Simulation summary

## ordered Na$_3$BSe$_{2.5}$S$_{0.5}$ (space group P1)
r2SCAN results
enthalpy of mixing ΔH$_{mix}$ from the C2/c end members Na$_3$BS$_3$ and Na$_3$BSe$_3$: 0.573 meV atom⁻¹

## Na3BSeS2 (space group C2/c)
PBEsol results
enthalpy of mixing ΔH$_{mix}$ from the C2/c end members Na$_3$BS$_3$ and Na$_3$BSe$_3$: 2.333 meV atom⁻¹